DFT results

Crystal & Space group & Case & Theory & Remark & Result \\
\hline
BN & P-6m2 & sheet, 1 layer & DFT (LDA) & - & hole conductivity effective mass (directional harmonic mean) 0.617 mₑ \\
ScAlN2 & P4/mmm & - & DFT-PBE & - & G$_{Hill}$ 166.5 GPa; polycrystalline Young's modulus (Hill) 396.3 GPa; ΔH$_{mix}$ relative to ScN (Fm$\bar{3}$m) and AlN (Fm$\bar{3}$m) 182.9 meV atom⁻¹; Poisson's ratio (Voigt–Reuss–Hill average) 0.190; polycrystalline longitudinal sound velocity 10.33 km s⁻¹; aggregate shear-wave velocity V$_{S}$ 6.393 km s⁻¹ \\
ordered Cd$_{0.8}$Zn$_{0.2}$S$_{0.6}$Se$_{0.4}$ & No. 44 & (100)-oriented surface, slab thickness = 4.1 Å & DFT (LDA) & - & ionisation energy 6.03 eV \\
ordered MgBr$_{1.5}$I$_{0.5}$ & No. 156 & Cu$_\text{Mg}$ center (next to 6 Br), 1 of 8 replaced & PBE+D3 & doubtful: the moment doesn't fit the electron count, so bands are partly filled on this k-mesh & cell spin magnetic moment 0.774 μB; largest single-site spin moment (m$_{max}$) 0.357 μB \\
Pb$_{3}$Se$_{2}$Te & No. 71 & - & DFT-PBE & - & calculated E$_{g}$^dir 0.443 eV \\
ordered SrHf$_{0.5}$Ti$_{0.5}$O$_{3}$ & No. 87 & - & DFT-PBE & doubtful & lowest optical-branch frequency at the BZ center (negative for an imaginary mode) -36.06 cm-1 \\
AsI$_{3}$ & - & isolated sheet & DFT-PBEsol & - & ionisation energy 6.15 eV \\
ordered AlP$_{0.4}$As$_{0.6}$ & No. 119 & (100)-oriented surface, slab thickness = 7.9 Å & DFT-r2SCAN & - & calculated E$_{g}$^dir 1.997 eV \\
Hf2TiC3 & P-3m1 & (10-10) surface, 5.5 Å film & DFT-PBEsol & - & density of states within about 0.2 eV of the Fermi energy 0.534 states/eV per atom \\
BaZrTe6 & Amm2 & sheet, 2 layers & DFT (LDA) & doubtful & electron work function 4.54 eV \\
FeCo$_{2}$Ni$_{2}$ & No. 12 & (100)-oriented surface, slab thickness = 14.2 Å & DFT-r2SCAN & - & net magnetic moment μ 1.59 μB/atom \\
YLuN$_{2}$ & No. 123 & (110)-oriented surface, slab thickness = 7.1 Å & LAK & - & ionisation energy 3.35 eV \\
Nb$_{2}$CN & No. 44 & (100)-oriented surface, slab thickness = 6.0 Å & DFT-PBE & - & mean distance to the closest neighbouring atom 2.114 angstrom; z$_{max}$ − z$_{min}$ of the slab's atomic positions 4.273 angstrom; shortest interatomic distance d$_{min}$ 2.026 angstrom \\
LiGe & No. 88 & - & DFT-PBEsol & - & calculated bandgap 0.00 eV \\
ordered Zr$_{0.5}$Ti$_{0.5}$O$_{2}$ & No. 31 & (100)-oriented surface, slab thickness = 5.8 Å & DFT-r2SCAN & - & ionisation energy 7.82 eV \\
Ga$_{2}$Cu & No. 225 & (110)-oriented surface, slab thickness = 6.1 Å & DFT-PBEsol & - & surface formation energy 1.07 J m-2 \\